DFT results

| formula | symmetry | system | method | result |
|---|---|---|---|---|
| hexagonal Lu2Mg2O5 | P63/mmc | - | PBEsol | static dielectric constant 16.0 |
| rhombohedral Pd3IrY2 | R-3m | external pressure of 8 GPa | HSE06 | density of states within about 0.2 eV of the Fermi level 0.604 states/eV per atom |